First-principles data

formula & space group & case & theory & remark & lattice thermal conductivity at 300 K (1e17 defects/cm³) [W/(m K)] & lattice thermal conductivity at 300 K (1e18 defects/cm³) [W/(m K)] & lattice thermal conductivity at 300 K (1e19 defects/cm³) [W/(m K)] & lattice thermal conductivity at 300 K (1e20 defects/cm³) [W/(m K)] \\
\hline
3C-SiC & F$\bar{4}$3m & hafnium-on-carbon substitution (Hf$_\text{C}$), charge +2, Hf relaxed off the site, like an interstitial beside a vacancy, no free-carrier scattering & PBEsol (partly with r2SCAN force constants) + T-matrix and Boltzmann transport & the same calculation in r2SCAN missed its lab check on dopants that give free carriers; the defect's scattering is probably a little low; may not be converged in the phonon mesh; from a small supercell, whose images affect the defect strongly & 474 & 425 & 281 & 107 \\